Q: What does GGA-PBEsol give for Pt7Ag [Fm-3m]?
A: The DOS near EF (about ±0.4 eV) is 1.167 states/eV per atom.

Task: estimate the HSE06 hybrid DFT result for Fe8Sn [No. 139].
Answer: net spin moment 2.45 Bohr magnetons per atom

Task: estimate the PET-OMat-S (machine-learned potential) result for the (101) surface of ScZr4In5 [P4/mmm] (9.3 Å film).
Answer: specific surface energy 1.27 J/m^2

Task: estimate the GGA-PBEsol result for the neutral Cl vacancy (V_Cl) in Cl3MgRb [No. 221] (40-atom cell).
Answer: total spin moment per cell 1 Bohr magnetons and maximum local spin moment 0.065 Bohr magnetons

Task: estimate the HSE06+D3(BJ) result for S2SeTe3Ti3 [No. 146].
Answer: calculated energy band gap 0.00 eV

Task: estimate the r2SCAN meta-GGA result for the neutral Pt vacancy (V_Pt) (site 2 of 3) in Cu3Pt5 [No. 166] (32-atom cell).
Answer: DOS near EF (about ±0.4 eV) 0.661 states/eV per atom

Q: What does r2SCAN meta-GGA give for a neutral N interstitial in Sc2Pd2Pb [P4/mbm] (30-atom cell)?
A: The DOS near EF (about ±0.4 eV) is 0.503 states/eV per atom.

Task: estimate the MS0 result for AlIn2N4Sc [No. 82] (remark: doubtful: it includes the strain energy of another functional's geometry).
Answer: heat of formation -0.75 eV/atom

Q: What does GGA-PBEsol give for a neutral Pd-on-Sn antisite (Pd_Sn) in AuPd8Sn2 [No. 71] (33-atom cell, from the pure elements)?
A: The defect formation enthalpy ΔHf is 2.68 eV.

Q: What does TASK give for a neutral Nb vacancy (next to 12 Fe and 4 Nb) in Nb3Fe7CoAl [P3m1] (36-atom cell) (remark: not the ground state)?
A: The DOS near EF (about ±0.4 eV) is 0.612 states/eV per atom, the spin polarization near the Fermi level is -7.11 %, the total spin moment per cell is 47.96 Bohr magnetons and the maximum local spin moment is 2.701 Bohr magnetons.

Task: estimate the HSE06 hybrid DFT result for a neutral Ga-on-Al antisite (Ga_Al) in Al2GaY8 [No. 2] (33-atom cell, from the pure elements) (remark: doubtful: it includes the strain energy of another functional's geometry).
Answer: defect formation enthalpy ΔHf -0.43 eV

Task: estimate the HSE06 hybrid DFT result for the neutral Ga vacancy (V_Ga) (site 3 of 3) in Al3As5Ga3N [No. 6] (24-atom cell).
Answer: DOS near EF (about ±0.4 eV) 0.259 states/eV per atom

Q: What does PET-OMat-S (machine-learned potential) give for Ir4CuPd3 [C222]?
A: The bulk modulus B is 255 GPa.

Q: What does r2SCAN meta-GGA give for a (110) slab of cotunnite (Cl2Pb) (7.2 Å film)?
A: The E_vac − E_VBM is 6.91 eV.

Q: What does HSE06 hybrid DFT give for a (110) slab of Ir2TaZr [No. 123] (6.3 Å film) (remark: doubtful: it includes the strain energy of another functional's geometry)?
A: The specific surface energy is 2.42 J/m^2.

Q: What does r2SCAN meta-GGA give for a (100) slab of ordered Rb0.5Li0.5Cl [No. 129] (11.8 Å film)?
A: The specific surface energy is 0.22 J/m^2.

Q: What does TM give for a (11-20) slab of MnNiSn [No. 194] (8.6 Å film)?
A: The WF is 4.58 eV.

Task: estimate the GGA-PBEsol result for the (110) surface of Ti2PdCu2 [P4/nmm] (4.5 Å film).
Answer: specific surface energy 1.84 J/m^2

Task: estimate the r2SCAN meta-GGA result for substitutional Mg on the Sc site (Mg_Sc) (11-fold site) in Ga2Sc5Si [No. 69] (1 in 20).
Answer: DOS near EF (about ±0.4 eV) 0.910 states/eV per atom

Task: estimate the PET-OMat-S (machine-learned potential) result for a neutral As-on-Al antisite (As_Al) (site 1 of 2) in Al2As5Ga6P3 [No. 6] (32-atom cell, from the pure elements).
Answer: defect formation enthalpy ΔHf 2.27 eV

Q: What does r2SCAN meta-GGA give for the neutral Se vacancy (V_Se) (site 2 of 4) in MgSe2TeZn2 [No. 156] (48-atom cell)?
A: The calculated largest Eg near the Fermi energy is 1.092 eV and the calculated E_LUMO − E_HOMO is 1.092 eV.

Q: What does r2SCAN+SOC give for a (100) slab of GaGePt2Y [No. 129] (6.2 Å film)?
A: The WF is 4.16 eV.

Task: estimate the GGA-PBEsol result for the neutral Cu vacancy (V_Cu) (site 4 of 4) in Cu8MgY3 [No. 8] (36-atom cell).
Answer: DOS near EF (about ±0.4 eV) 0.609 states/eV per atom

Q: What does GGA-PBEsol give for MgNi2Zr [No. 225]?
A: The heat of formation is -0.34 eV/atom.